1. reduced-density amorphous InGaZnO₄ (ρ = 4.75 g cm⁻³), O atom (bonded to 2 In and 1 Ga at 1.84 to 2.19 Å), pristine, quenched model 4: r²SCAN (remark: such values missed their lab check; a learned potential made the glass) oxygen-17 quadrupolar coupling C_Q 5.14 MHz, quadrupolar asymmetry parameter ηQ 0.31